Computed values

Formula, Symmetry, Case, Functional, Result
nickel(II) metavanadate (NiV2O6), P2_1/c, -, "HSE06, on the structure from r2SCAN+U", electronic part of the relative permittivity (εel) 5.91
RuYGeH, P4/nmm, -, r²SCAN, formation energy from the elements -0.7 eV per atom
TmS, Fm-3m, (100) surface, r2SCAN+rVV10, E_vac − EF 2.4 eV
SnPtO4, Pmn2_1, -, r²SCAN, average volume per atom 11 Å³ per atom